Compound & Symmetry & System & Method & Remark & Formation energy with Fermi level at valence band top (charge +3) [eV] & Formation energy with Fermi level at valence band top (charge +2) [eV] & Formation energy with Fermi level at valence band top (charge +1) [eV] & Formation energy with Fermi level at valence band top (charge -1) [eV] \\
\hline
Ag₂HgGeS₄ & Pc, No. 7 & nitrogen substitutional on sulfur (N_S), site 2a at 0.61 0.12 0.99, in the growth that favours it most & r²SCAN with HSE06 band edges & further charges may be stable & 3.46 & 3.18 & 3.47 & 3.91 \\